| formula | space group | case | theory | energy relative to the I$\bar{4}$ ordering with 100% unlike pairs [meV atom⁻¹] |
|---|---|---|---|---|
| tetragonal TlInTe$_5$ | I$\bar{4}$ | ordered, space group I$\bar{4}$, 33% unlike pairs | DFT-PBEsol | -1.425 |